Computed values

Task: estimate the OFR2 result for omeiite (OsAs2).
Answer: formation energy -0.27 eV/atom

Q: What does SCAN give for defect stannite In2HgTe4?
A: The formation energy is -0.34 eV/atom.

Task: estimate the GGA-PBEsol result for Cs2W3O12Te (space group P6_3, #173).
Answer: bulk modulus 55 GPa

Task: estimate the r²SCANh result for wurtzite BeO.
Answer: Debye temperature 1294 K
Measurements on it find a Debye temperature of 1260 K (hexagonal).

Task: estimate the vdW-DF-cx result for Cr2SiO4 (space group Fddd).
Answer: spin moment of Cr 2.61 μB

Q: What does vdW-DF2 give for diamond cubic Si (space group Fd-3m)?
A: The bulk modulus is 78 GPa.
When it is measured, the bulk modulus is 97.83 GPa (single crystal, from elastic constants).

Q: What does optB88-vdW give for RbScSe2O6 (space group P6_3mc, #186)?
A: The formation energy is -1.91 eV/atom.

Q: What does vdW-DF2 give for cubic perovskite MnKF3 (space group Pm-3m, #221)?
A: The isotropic shear modulus is 26.9 GPa, the isotropic Young's modulus is 70.3 GPa, the isotropic Poisson's ratio is 0.308, the elastic constant C11 is 104 GPa, the elastic constant C12 is 39.6 GPa and the elastic constant C13 is 39.6 GPa.
As measured, it has a shear modulus of 30.96 GPa (perovskite, single crystal, 298 K, Hill average of single-crystal constants, ultrasonic pulse), a Poisson's ratio of 0.294 (perovskite, single crystal, 298 K, Hill average of single-crystal constants, ultrasonic pulse), a C11 of 114.6 GPa (perovskite, single crystal, 298 K, Brillouin light scattering) and a C12 of 40.5 GPa (cubic, single crystal, Brillouin scattering).

Q: What does r²SCAN give for WCaO4 (space group I4_1/a, #88) (structure relaxed with r2SCAN+rVV10)?
A: The electronic permittivity is 3.65.
As measured, WCaO4 (I41/a) has an electronic permittivity of 3.65 (scheelite, in the basal plane).

Q: What does revPBE+D3 give for orthorhombic FeGdO3?
A: The static dielectric constant is 50.5.

Q: What does HISS give for AsSeI (space group P2_1/c, #14) (structure relaxed with r2SCAN+rVV10)?
A: The theoretical band gap is 2.33 eV.

Task: estimate the OFR2 result for tetragonal SrC2 (space group I4/mmm, #139).
Answer: lattice constant a 4.058 Å and lattice constant c 6.756 Å
Experiment gives SrC2 (I4/mmm) a = 4.11, c = 6.68 Å (tetragonal).